First-principles data

crystal, functional, remark, oxygen interstitial migration energy in the [3-2-1] direction [eV], oxygen interstitial migration energy in the [14-5] direction [eV]
O diffusion along the Σ7 (111) twist grain boundary in fcc Cu, r²SCAN, this method missed its lab check, 0.90, 0.90